Simulation summary

rev-vdW-DF2//r2SCAN+rVV10 gives an inhibitor layer of butanethiol (bound by BuSH → C4H9S* + ½ H2) on Ru(0001), with a quarter layer of O in hcp hollows (2×2) (1.76 nm² cell) (remark: r2SCAN+rVV10 missed its lab check on layers' densities and losses) a saturation packing density, limited by available sites or by a loss of over 1.6 eV in energy gain relative to the first molecule of 5.7 molecules per nm².
optB88-vdW//r2SCAN+rVV10 gives an inhibitor layer of 1,2-ethanedithiol (bound by ethanedithiol → C2H5S2* + ½ H2) on clean (110) surface of tungsten (supercell area of 1.48 nm²) (remark: r2SCAN+rVV10 missed its lab check on layers' densities and losses; a denser layer of further products may form) a saturation packing density, limited by available sites or by a loss of over 2.0 eV in energy gain relative to the first molecule of 3.4 molecules per nm².